| Formula | Space group | Case | Method | Remark | Result |
|---|---|---|---|---|---|
| ZnMg2O3 | P-3m1, trigonal | Li replacing Mg, optimal growth conditions for forming the defect | r2SCAN with HSE06 band edges | further charges may be stable | formation energy E_f of the defect with charge +1 for a Fermi level at the top of the valence band 2.08 eV; formation energy E_f of the defect with charge 0 for a Fermi level at the top of the valence band 1.12 eV; formation energy E_f of the defect with charge -1 for a Fermi level at the top of the valence band 2.12 eV |
| AgBF4 (silver tetrafluoroborate) | Pnma, orthorhombic | (100)-oriented surface, F termination above 2 F (out of 3 F), B, F (out of 3 F), Ag and F | r2SCAN | - | outward relaxation of surface F atoms relative to the slab center -0.47 Å |
| monazite-type BiPO4 | P21/c | C on O's site, site 4e at 0.35 0.6 0.04, in the growth that favours it most | r2SCAN with HSE06 band edges | further charges may be stable | formation energy (E_F = E_g/2) 4.12 eV |
| CsSbSe2 | P21/c | (010) surface, ending in half a plane of Se over Sb, Se, Cs, Cs, Se, Sb, 2 Se and Sb, from the bulk band edges | HSE06 | - | CBM depth below vacuum 4.0 eV |
| Y2Mo3Si4 | P21/c | (100) surface, ending in Si over Y | r2SCAN | - | specific surface energy 1.6 J/m^2 |
| witherite (BaCO3) | Pnma | interstitial Li, in the growth that favours it most | r2SCAN with HSE06 band edges | further charges may be stable | formation energy E_f of the defect with charge +1 for a Fermi level at the top of the valence band -2.95 eV |
| ZnS (zinc sulfide) | - | P interstitial migration, zinc-blende, q = -1 | RPA+ on HSE06's orbitals | this method missed its lab check | three-dimensional diffusion barrier 0.82 eV |
| tetragonal strontium hafnate | - | N replacing O, crystallographic site 4a located at 0, 0, 0.25 | r2SCAN with HSE06 band edges | The perfect crystal gains by a distortion that a defect or a carrier set off in another calculation, so it is probably unstable at 0 K, and these numbers are for the undistorted form | free-to-bound emission linewidth at 300 K (electron capture in charge state 0) 0.69 eV |